| Compound | Symmetry | System | Method | Remark | Result |
|---|---|---|---|---|---|
| O₃(ads) on bare α-phase Al₂O₃(11̄02) | - | intact molecule, surface coverage 0.82 nm^-2 | r2SCAN+rVV10 | the gap nearly closes, so it's sensitive to the cell and method | total Bader charge summed over the adsorbate atoms, net of nuclear charge -0.72 e; adsorption-induced vacuum level shift 0.20 eV; absolute Hirshfeld spin moment of the adsorbate 0.69 μB |
| an isolated pair of neutral Lu and Hg atoms | - | lowest electronic state found, classical scattering by the repulsive part of the potential, by centre-of-mass energy | scalar-relativistic Hartree-Fock | not checked against measurements | σm at 100 eV 5.66 Å²; σm at 300 eV 3.68 Å²; σm at 1000 eV 2.19 Å²; σm at 3000 eV 1.29 Å² |
| fluorinated bixbyite In₂O₃(111), F areal density 3.4 × 10¹⁴ cm⁻² | - | reaction In* + F* + Htfac(g) → In(tfac)* + HF(g) (tfac = trifluoroacetylacetonate) at a top In atom (originally bonded to 3 O and 3 F), 1.78 nm² supercell | rev-vdW-DF2//r2SCAN+rVV10 | not checked against measurements; a state may be metastable | reaction energy of the ligand uptake step -0.04 eV |
| vapor-phase oxidative addition (OA) step Pt(CH₃)₂(CO)₂ + GeH₄ → PtH(GeH₃)(CH₃)₂(CO)₂ | - | - | PW6B95-D3(BJ)//ωB97X-D3(BJ) | the same calculation in ωB97M-V missed its lab check on activation energies | H(TS) − H(separated reactants) at 298 K on the singlet (S = 0) surface 88.3 kJ/mol |
| 4H-SiC | P6₃mc, hexagonal | S(C)-O(C), 4H polytype, charge +1, spin 1/2, on the hexagonal site of C and the hexagonal site of C, about C1 symmetry, nucleus: Si with 1 O at 1.87 Å, 2 C at 1.88 to 1.89 Å, 1 Si at 2.39 Å and 1 S at 2.48 Å, 3.1 Å from the atom with the most spin | PBEsol on HSE06 geometries | probably depends on the cell's size; sensitive to the k-mesh | atomic spin population (Voronoi partitioning) 0.043 electrons |
| C-type Y₂O₃ | - | Si(Y)-N(O), charge -1, spin 1/2, on the Y site with 6 O at a mean 2.28 Å, about C1 symmetry, nucleus: O with 4 Y at 2.21 to 2.30 Å, 4.17 Å from the atom with the most spin | r2SCAN on HSE06 geometries | this charge is never the stable one; the sign means little, as η is near 1 | ¹⁷O quadrupole coupling constant 0.88 MHz |
| bare (100) face of TiN | - | surface Ti atom (bonded to 5 N, and to Br of the adsorbate; level with the adsorbate-free surface's top heavy atom; one of 4 alike) beside intact adsorbed TiBr4, areal coverage of 0.86 per square nanometer | RPBE ΔSCF on r2SCAN+rVV10 geometries | its lab check passed, but had no case like this | Ti 2p3/2 CLS relative to the substrate component 0.10 eV |
| the reaction MoOCl3* → MoOCl2* + Cl* on Mo(110) precovered with 10.7 O per nm² | - | 1.12 nm² cell | optB88-vdW//rev-vdW-DF2 | the same calculation in rev-vdW-DF2 missed its lab check on clean surfaces' barriers; the layer has a lower arrangement that the search missed; the layer rearranges into a higher form than its reference, and a lower one may exist | transition-state energy relative to the gas-phase reactant -2.69 eV; transition-state energy relative to that on the clean surface, both referenced to the gas phase 2.42 eV |